Computed values

formula; symmetry; system; functional; remark; result
appearance of O⁺ from gaseous SOF2 under electron impact (co-products: SF2 + 2 e⁻); -; -; r²SCAN-D4//ωB97X-D3(BJ); not checked against measurements; thermodynamic energy threshold E_thr at 0 K 19.46 eV
α-cristobalite SiO2(101) with 4.9 Si-H per nm²; -; band of the Si-H stretch of SiH bonded to three O (8 modes per cell), 1.6 nm² cell; r²SCAN+rVV10; such values missed their lab check in r2SCAN+rVV10; "harmonic vibrational frequency of the band's lowest mode 2279 cm⁻¹; ω_harm (highest mode of the band) 2310 cm⁻¹; harmonic vibrational wavenumber for light polarised along the surface normal 2301 cm⁻¹; harmonic IR band position for light polarized parallel to the surface 2292 cm⁻¹"
two-atom system of uncharged Lu and Ir in free space; -; lowest electronic state found, spin-unrestricted; scalar-relativistic Hartree-Fock; unlike r2SCAN's; "net number of unpaired electrons at 0.8 Å 0.00; net number of unpaired electrons at 1 Å 2; net number of unpaired electrons at 1.1 Å 2; net number of unpaired electrons at 2 Å 2"
oxygen vacancy (V_O) in amorphous indium gallium zinc oxide with In:Ga:Zn = 3:2:1; -; -; HISS; "a learned potential made the glass; not checked against measurements"; sample-to-sample standard deviation of the ε(+2/0) charge transition level, each charge state at its most stable site 0.18 eV
amorphous In-Ga-Zn oxide (In:Ga:Zn = 1:3:6); -; Zn atom (bonded to 5 O at 2.00 to 2.21 Å), defect-free, quenched sample 1; r2SCAN meta-GGA; "such values missed their lab check; a learned potential made the glass; the sign means little, as η is near 1"; "⁶⁷Zn NQCC (C_Q) -19.0 MHz; EFG asymmetry parameter η 0.94"
zinc-blende GaAs; F-43m; Pt on Ga's site, charge -1; HSE06 hybrid DFT; rough, as its electronic state depends on the k-points; shortest Pt–As distance around Pt (×4) 2.42 Å
amorphous W4N with one W atom replaced by Ir; -; mean over sites; RPBE on r²SCAN geometries; "not checked against measurements; a learned potential made the glass; sites were chosen for an easy hop of the host's atom"; "binding energy to a neighboring W vacancy (positive = attractive) 0.10 eV; ΔEa vs W self-diffusion, vacancy hop (barrier difference − binding) 0.00 eV"
CpH adsorbed on Ni/Si-terminated NiSi(010) (axes b < a < c); -; -; detailed balance with unit sticking on RPBE//rev-vdW-DF2; the same calculation in rev-vdW-DF2 missed its lab check on binding energies; "log10 of the rate constant for desorption in s⁻¹ at 200 °C 8.3; log10 of the rate constant for desorption in s⁻¹ at 300 °C 10.1; log10 of the rate constant for desorption in s⁻¹ at 400 °C 11.4"
uncovered (110) surface of TiO2 in the rutile structure; -; etch step Br2(g) → Br (on 1 O) + Br (on 1 Ti) (Br2 breaking its Br-Br bond), 1.15 nm² cell; r²SCAN+rVV10; sensitive to the slab's thickness; "Br-Br interatomic distance at the saddle point, a bond the reaction breaks 3.04 Å; lower limit of the imaginary vibrational frequency at the transition state 79 cm⁻¹"
diamond cubic Si; Fd-3m; (C_Si–N_i) defect complex, charge -1, atom: Si with 1 N at 1.63 Å, 1 C at 1.96 Å and 2 Si at 2.41 Å, 1.6 Å from the defect; r²SCAN ΔSCF; "such values missed their lab check; one k-point can split like atoms by about 0.3 eV; the frozen core may make Si's shifts 10 to 20% too large"; "Si 2p core-level shift (CLS) referenced to the ideal bulk crystal -0.01 eV; initial-state component of the silicon 2p XPS chemical shift, referenced to the defect-free host -0.31 eV; final-state relaxation contribution to the Si 2p BE shift from the perfect-lattice value 0.30 eV"
(0001) surface of fluorinated α-Al2O3, 10.2 F atoms/nm²; -; reaction Al(py)2* + 3 F* → Al vacancy + AlF3(py)2(g) (py = pyridine) at a top Al atom (originally bonded to 3 F and 3 O), in a rebuilt form of the surface, 1.37 nm² cell; rev-vdW-DF2//r²SCAN+rVV10; "not checked against measurements; a state may be metastable; the starting site has a lower form; the surface has many rebuilt forms, and lower ones may exist"; energy change on desorption of the etch product 4.40 eV
bare Ru(0001) surface; -; "reaction [C2H5O]* + Ru(tmm)(CO)3 → [C2H5O]Ru(tmm)(CO)2* + CO (Ru(tmm)(CO)3 = tricarbonyl(trimethylenemethane)ruthenium) at a full inhibitor layer of ethanol (bound by EtOH → C2H5O* + ½ H2; 5.7 per nm²), less one molecule per cell,, 1.57 nm² cell"; optB88-vdW//r²SCAN+rVV10; not checked against measurements; "final-state energy with products adsorbed, relative to reactants at infinite separation -0.75 eV; energy of the separated products relative to the separated reactants -0.40 eV"
zinc-blende ZnTe; -; point defect H_Te; r²SCAN+rVV10 with HSE06 band edges; "spin-orbit coupling matters here, and is left out; this method missed its lab check"; "(1-/1+) level relative to the valence band maximum 1.30 eV; (1-/1+) level's depth below the conduction band minimum 1.02 eV; (2-/1-) level relative to the valence band maximum 1.75 eV; (2-/1-) level's depth below the conduction band minimum 0.58 eV"
β-Ga2O3 (C2/m) with Sb on 1.67% of the Ga sites (6.3×10²⁰ cm⁻³); -; periodic array of neutral dopants, site beside 6 O, at the undoped r2SCAN lattice, a competing form, moved to the site beside 4 O, site symmetry 1; r2SCAN meta-GGA; not checked against measurements; "energy relative to the preferred form with site symmetry m 0.29 eV; mean Sb nearest-neighbour bond length 2.048 Å; shortest Sb nearest-neighbor distance 2.003 Å; longest bond distance from Sb to its first coordination shell 2.123 Å; off-site displacement of the antimony atom 0.32 Å"
the gas-phase reaction Ti(CH2Ph)Cl3 → TiCl3 + CH2Ph; -; -; PBE0-D3(BJ); -; "length of the Ti-C bond to the dissociating ligand before dissociation 2.044 Å; sum of Wiberg-Mayer bond orders to the leaving ligand 0.86; reciprocal of the compliance constant of the bond that breaks 195 N/m; net charge on the dissociating ligand in the undissociated reactant from Bader analysis -0.29 e; electronic bond dissociation energy without fragment relaxation 235 kJ mol⁻¹"
HfF4(100) with a single extra HfF4 formula unit; -; reaction HfCl3* + F* → HfFCl3(g) at the added Hf atom (originally bonded to 6 F), 1.52 nm² cell; RPBE//r²SCAN+rVV10; not checked against measurements; energy change on desorption of the etch product -0.49 eV
4H-SiC(0001), with one H on each top Si atom; -; band of the Si-H stretch of SiH bonded to three C (5 modes per cell) at the reacting site before the step Si-H* + MoO2Cl2 → Si-MoO2Cl* + HCl, 1.0 nm² cell; DFT (PBEsol); -; intensity-weighted harmonic frequency ΣI_iω_i/ΣI_i 2120 cm⁻¹
vacuum-separated Hf0.5Zr0.5O2 (-101) slab containing 3 cation layers and constructed from the monoclinic structure (space group P21/c); -; Hf and Zr in alternate planes, bare; r²SCAN+rVV10; "this method missed its lab check; the film left that phase as it relaxed, and what it became depends on the search"; (d_1,2 − d_bulk)/d_bulk for cation planes numbered from the surface (mean over both sides of the slab) -15.2 %
organosilicate glass (SiCOH) with CH3/Si = 2/3 (Si27C18O45H54 model); -; reaction Si-CH3 + HCl → Si-Cl + CH4 of one molecule with one Si-CH3 bond, at one 1.85 Å bond picked for a low product, with the attacked Si bonded to 3 O and 1 C, and the leaving C to 3 H and 1 Si at angles of 111°, 111° and 111° to the bond; r²SCAN+rVV10; the glass is a bond-switching model; "zero-point shift in the energy of the molecular precursor state at the bond (free gas and empty glass as reference) 0.06 eV; change in zero-point energy from the isolated gas molecule and empty glass to the transition state 0.06 eV; ΔE_ZPE for the reaction of the free gas with the empty glass, with the by-product removed to the gas phase 0.08 eV"
the gas-phase dissociative electron attachment e⁻ + AlH2(NH2) → AlH2⁻ + NH2; -; -; B2GP-PLYP-D3(BJ)//ωB97X-D3(BJ); not checked against measurements; thermodynamic energy threshold E_thr at 0 K 3.70 eV
hydroxylated m-ZrO2(-111) slab with 4.5 bridge-bonded OH per nm² of surface; -; "N atom (in C7H11HfN; bonded to 2 C and Hf, and to Zr of the surface) of the adsorbed product of the step O-H* + O-Hf(C5H5)(NMe2)2* → (O)2Hf(C5H5)(NMe2)* + HNMe2 (earlier: HfCp(NMe2)3 binds at O-H and loses NMe2 as HNMe2), coverage 0.75 per nm²"; PBEsol ΔSCF on r²SCAN+rVV10 geometries; "its lab check passed, but had no case like this; the product may have lower forms"; N 1s core-electron binding energy (CEBE) from the adsorbate-free substrate's vacuum level on a scale anchored to one measured line 403.04 eV
the reaction SiClOCH3* → SiOCH3* + Cl* on Si-terminated NbSi2(10-12); -; -; rev-vdW-DF2; -; "Si-Cl bond length in the transition state (breaking bond) 2.54 Å; magnitude of the imaginary frequency at the transition state in the rigid-slab approximation 87 cm⁻¹; net charge on the adsorbate at the saddle point (Bader partitioning) -0.44 e; zero-point energy contribution to the forward activation barrier -0.03 eV"
Ta2AlC; P6_3/mmc; H_i migration, no tunneling, in the slowest direction, along [001]; r²SCAN+rVV10 + harmonic transition-state theory on rescaled r²SCAN geometries and vibrations; not checked against measurements; "common logarithm of the diffusion constant in m² s⁻¹ at 100 °C -41.7; common logarithm of the diffusion constant in m² s⁻¹ at 400 °C -25.3; common logarithm of the diffusion constant in m² s⁻¹ at 800 °C -17.8; Arrhenius activation energy Ea of diffusion at 400 °C 2.71 eV; log₁₀ of the diffusivity prefactor in m²/s at 400 °C -5.1"
single Y atom on free-standing ML 1H-WS2 with one empty S column; -; where it lands, in a periodic sheet of 79 atoms; HSE06+rVV10 on r²SCAN+rVV10 geometries; -; "E_HOMO vs. vacuum level on the side with the atom -4.90 eV; absolute LUMO level on the vacuum scale, atom side -3.85 eV"
SrAl2Ge2; P-3m1; r2SCAN structure; PBEsol + Boltzmann transport with a constant relaxation time; "the same calculation in r2SCAN missed its lab check on Hall coefficients for a constant mean free path; it has a gap, or nearly one, in some functional, so may be no metal; the mean Hall coefficient's sign depends on the scattering that is assumed; so anisotropic that a polycrystal's value can lie far from the mean"; "normal Hall coefficient at 295 K (low field along a, negative for n-type conduction) -8.57 ×10⁻¹⁰ m³/C; low-field ordinary Hall coefficient RH at 295 K for B ∥ c 2.19 ×10⁻¹⁰ m³/C; orientationally averaged weak-field ordinary Hall coefficient at 295 K -4.98 ×10⁻¹⁰ m³/C"
the reaction CH3CHCH* → CH3CCH* + H* on Si-terminated IrSi(011) (axes b < a < c); -; -; rev-vdW-DF2; this method missed its lab check; reaction barrier measured from the adsorbed reactant 0.94 eV
ZnInGaO4; R3m; point defect Sn_Ga, ordered model, charge +1, no free-carrier scattering, 1e20 defects/cm³, 300 K, relaxation-time approximation; PBEsol (partly with r²SCAN force constants) + T-matrix and Boltzmann transport; "the same calculation in r2SCAN missed its lab check on dopants that give free carriers; the defect's scattering is probably a little low; the real, disordered material conducts heat much less well"; "upper cutoff frequency for 50% of the cumulative phonon thermal conductivity 1.6 THz; phonon MFP at 50% thermal conductivity accumulation 210 nm"
gas-phase reaction Si(iPr)(NMe2)3 → Si(NMe2)3 + iPr; -; -; ωB97M-V//PBE0-D3(BJ); -; "ΔH_diss(298 K) of the bond 364.0 kJ mol⁻¹; ΔGr at 298 K and 1 bar 296 kJ mol⁻¹; ΔGr at 500 K and 1 bar 251 kJ mol⁻¹; ΔGr at 700 K and 1 bar 206 kJ mol⁻¹"
MgF2 surface with (110) orientation; -; reaction Mg* + 2 F* → Mg vacancy + MgF2(g) at a top Mg atom (originally bonded to 5 F), 1.58 nm² cell; RPBE//r²SCAN+rVV10; not checked against measurements; energy change on desorption of the etch product 4.37 eV
monoclinic HfO2; P21/c; Y on Hf's site, charge +1, spin 1, about C1 symmetry, nucleus: Hf with 7 O at 2.04 to 2.22 Å, 2.14 Å from the atom with the most spin; r²SCAN on HSE06 geometries; "a lower, rearranged state exists; the isotropic part lacks core polarization"; "A_iso(¹⁷⁷Hf) -8.99 MHz; ¹⁷⁷Hf anisotropic hyperfine parameter b (A∥ = a + 2b) -0.34 MHz"
W; Im-3m; substitutional Ti (W site) at the 1/2⟨111⟩ dislocation of edge character, Burgers vector 1/2⟨111⟩, line along ⟨112⟩, glide plane (110), one defect per 7.7 Å of line; RPBE on PBEsol geometries; the same calculation in r2SCAN missed its lab check; segregation energy to the dislocation, sign chosen so that positive means attraction 0.29 eV
gas-phase reaction TiCp2Me2 → TiCpMe2 + Cp; -; -; PBE0-D3(BJ); not checked against measurements; "ΔH_diss(298 K) of the bond 310.0 kJ mol⁻¹; reaction entropy change at 298 K, 1 bar 259 J/(mol K)"